Computed values

Calculations on La₆Pt₄NiAuIn₆ (space group P6̄2m, No. 189) with HSE yield an average volume per atom of 23.9 Å3/atom.
Calculations on NbSn₂S₄Se₂ (space group C2/m, No. 12) with r2SCAN+D3(BJ) yield an average volume per atom of 23.4 Å3/atom.
Calculations on ZnInPO (space group Pmc2₁, No. 26) with r²SCAN yield an average volume per atom of 17.8 Å3/atom.
Calculations on Au₄Cu₂ZrPbTe₈ (space group Amm2, No. 38) with HSEsol yield an average volume per atom of 29.7 Å3/atom.
Calculations on Ti₅Rh₄Pd (space group P4/mmm, No. 123) with GGA-PBEsol yield an average volume per atom of 14.6 Å3/atom.
Calculations on IrNiAg5 (space group Cm) with r²SCAN yield an average volume per atom of 15.8 Å3/atom.
With GGA-PBEsol, we obtain for ScPd₅Ge₂ (space group Immm, No. 71) an average volume per atom of 16.1 Å3/atom.
Calculations on Ti₄VMo (space group Amm2, No. 38) with r²SCAN yield an average volume per atom of 16.1 Å3/atom.